Computed values

When Bi2OS2 in Cmc21 is calculated with DFT-r2SCAN, the phonon frequency ω of the mode with the highest Raman intensity is 210 cm-1, the percentage share of the strongest Raman line in the spectrum's area is 17, the Raman efficiency dS/dΩ of the most intense line is 3500 ×10⁻⁹ per cm per sr, the total Raman scattering efficiency is 21000 ×10⁻⁹ per cm per sr and the ⟨ε_∞⟩ is 9.94.
When SrZn2As2 in P-3m1 is calculated with DFT-r2SCAN, the phonon frequency ω of the mode with the highest Raman intensity is 123 cm-1, the percentage share of the strongest Raman line in the spectrum's area is 60, the Raman efficiency dS/dΩ of the most intense line is 1400 ×10⁻⁹ per cm per sr, the total Raman scattering efficiency is 2400 ×10⁻⁹ per cm per sr and the ⟨ε_∞⟩ is 10.77.
When Li2ZnSiO4 in Pmn21 is calculated with DFT-r2SCAN, the phonon frequency ω of the mode with the highest Raman intensity is 824 cm-1, the percentage share of the strongest Raman line in the spectrum's area is 25, the Raman efficiency dS/dΩ of the most intense line is 23 ×10⁻⁹ per cm per sr, the total Raman scattering efficiency is 93 ×10⁻⁹ per cm per sr and the ⟨ε_∞⟩ is 2.86.
When SrCa2WO6 in R3 is calculated with DFT-r2SCAN, the phonon frequency ω of the mode with the highest Raman intensity is 783 cm-1, the percentage share of the strongest Raman line in the spectrum's area is 30, the Raman efficiency dS/dΩ of the most intense line is 160 ×10⁻⁹ per cm per sr, the total Raman scattering efficiency is 510 ×10⁻⁹ per cm per sr and the ⟨ε_∞⟩ is 3.78.
We ran r²SCAN+rVV10 and r²SCAN on Ge2P2S6 in Pc and found that its phonon frequency ω of the mode with the highest Raman intensity is 62 cm-1, its percentage share of the strongest Raman line in the spectrum's area is 14, its Raman efficiency dS/dΩ of the most intense line is 1600 ×10⁻⁹ per cm per sr, its total Raman scattering efficiency is 12000 ×10⁻⁹ per cm per sr and its ⟨ε_∞⟩ is 6.33.
We ran r²SCAN+rVV10 and r²SCAN on Cs3SbO3 in P213 and found that its phonon frequency ω of the mode with the highest Raman intensity is 591 cm-1, its percentage share of the strongest Raman line in the spectrum's area is 34, its Raman efficiency dS/dΩ of the most intense line is 130 ×10⁻⁹ per cm per sr, its total Raman scattering efficiency is 380 ×10⁻⁹ per cm per sr and its ⟨ε_∞⟩ is 3.27.
When KBe2B3O7 in C2/c is calculated with DFT-r2SCAN, the phonon frequency ω of the mode with the highest Raman intensity is 357 cm-1, the percentage share of the strongest Raman line in the spectrum's area is 16, the Raman efficiency dS/dΩ of the most intense line is 9.5 ×10⁻⁹ per cm per sr, the total Raman scattering efficiency is 59 ×10⁻⁹ per cm per sr and the ⟨ε_∞⟩ is 2.45.
When K3Ta3O6(BO3)2 in P-62m is calculated with DFT-r2SCAN, the phonon frequency ω of the mode with the highest Raman intensity is 52 cm-1, the percentage share of the strongest Raman line in the spectrum's area is 39, the Raman efficiency dS/dΩ of the most intense line is 180 ×10⁻⁹ per cm per sr, the total Raman scattering efficiency is 480 ×10⁻⁹ per cm per sr and the ⟨ε_∞⟩ is 3.87.
When KNa2GaO3 in Pnma is calculated with DFT-r2SCAN, the phonon frequency ω of the mode with the highest Raman intensity is 654 cm-1, the percentage share of the strongest Raman line in the spectrum's area is 52, the Raman efficiency dS/dΩ of the most intense line is 53 ×10⁻⁹ per cm per sr, the total Raman scattering efficiency is 100 ×10⁻⁹ per cm per sr and the ⟨ε_∞⟩ is 2.82.
When AgC12N2H8Cl in C2 is calculated with r²SCAN+rVV10 and r²SCAN, the phonon frequency ω of the mode with the highest Raman intensity is 116 cm-1, the percentage share of the strongest Raman line in the spectrum's area is 18, the Raman efficiency dS/dΩ of the most intense line is 510 ×10⁻⁹ per cm per sr, the total Raman scattering efficiency is 2800 ×10⁻⁹ per cm per sr and the ⟨ε_∞⟩ is 3.56.
We ran DFT-r2SCAN on LiZnPO4·H2O in Pna21 and found that its phonon frequency ω of the mode with the highest Raman intensity is 3579 cm-1, its percentage share of the strongest Raman line in the spectrum's area is 19, its Raman efficiency dS/dΩ of the most intense line is 33 ×10⁻⁹ per cm per sr, its total Raman scattering efficiency is 170 ×10⁻⁹ per cm per sr and its ⟨ε_∞⟩ is 2.46.
When Mg2GeO4 in Pnma is calculated with DFT-r2SCAN, the phonon frequency ω of the mode with the highest Raman intensity is 756 cm-1, the percentage share of the strongest Raman line in the spectrum's area is 62, the Raman efficiency dS/dΩ of the most intense line is 130 ×10⁻⁹ per cm per sr, the total Raman scattering efficiency is 200 ×10⁻⁹ per cm per sr and the ⟨ε_∞⟩ is 3.00.
We ran DFT-r2SCAN on Bi2(CO3)3 in I213 and found that its phonon frequency ω of the mode with the highest Raman intensity is 69 cm-1, its percentage share of the strongest Raman line in the spectrum's area is 36, its Raman efficiency dS/dΩ of the most intense line is 290 ×10⁻⁹ per cm per sr, its total Raman scattering efficiency is 790 ×10⁻⁹ per cm per sr and its ⟨ε_∞⟩ is 3.36.
When Sr6Y2Al4O15 in C2 is calculated with DFT-r2SCAN, the phonon frequency ω of the mode with the highest Raman intensity is 783 cm-1, the percentage share of the strongest Raman line in the spectrum's area is 5, the Raman efficiency dS/dΩ of the most intense line is 4.5 ×10⁻⁹ per cm per sr, the total Raman scattering efficiency is 91 ×10⁻⁹ per cm per sr and the ⟨ε_∞⟩ is 3.27.
We ran DFT-r2SCAN on MgZnS2 in R3m and found that its phonon frequency ω of the mode with the highest Raman intensity is 78 cm-1, its percentage share of the strongest Raman line in the spectrum's area is 66, its Raman efficiency dS/dΩ of the most intense line is 61 ×10⁻⁹ per cm per sr, its total Raman scattering efficiency is 93 ×10⁻⁹ per cm per sr and its ⟨ε_∞⟩ is 4.56.
When Ca2TaN3 in Cmc21 is calculated with DFT-r2SCAN, the phonon frequency ω of the mode with the highest Raman intensity is 813 cm-1, the percentage share of the strongest Raman line in the spectrum's area is 25, the Raman efficiency dS/dΩ of the most intense line is 200 ×10⁻⁹ per cm per sr, the total Raman scattering efficiency is 820 ×10⁻⁹ per cm per sr and the ⟨ε_∞⟩ is 5.01.